DFT results

Within rev-vdW-DF2, subsurface interstitial H in the TiN(100) slab (weakest-bound H at 9.8 atoms/nm² (7/cell), most stable subsurface site at depth ≤ 2.15 Å, others still adsorbed) (remark: metastable, as a structure with two adatoms bonded lies lower) is found to have a height h of H above the top atoms of the bare surface of -0.71 angstrom, a minimum H–Ti interatomic distance of 1.70 angstrom, a minimum H–N interatomic distance of 1.80 angstrom, a minimum separation between this H and the remaining H adatoms of 2.79 angstrom and a partial charge on H from Bader analysis of -0.47 e.
Within rev-vdW-DF2, Pd(111) with H at the transition state for inward diffusion (H overlayer of areal density 10.1 nm⁻² (6 atoms per cell), most weakly held atom between its optimal sites on the surface and no more than 2.15 Å beneath it, remainder left adsorbed) is found to have a height h of H above the top atoms of the bare surface of -0.16 angstrom, a minimum H–Pd interatomic distance of 1.69 angstrom, a minimum separation between this H and the remaining H adatoms of 2.99 angstrom and a partial charge on H from Bader analysis of -0.04 e.